Calculated properties

| Formula | System | Functional | Remark | Intrinsic-atomic-orbital (IAO) charge of Al (ground state) [e] |
|---|---|---|---|---|
| Al2O3/GaN(0001) | Al atom (bonded to 4 O at 1.75 to 1.89 Å; 2.4 Å from the defect's centre; 2.2 Å into the amorphous Al2O3 from the interface at the Ga face (0001) of GaN) at an O vacancy with added H (charge +1; 0.7 Å into the amorphous Al2O3 from the interface at the Ga face (0001) of GaN) in a stack | DFT-HSE06 | one small model of the interface; the glass has partly ordered | 1.33 |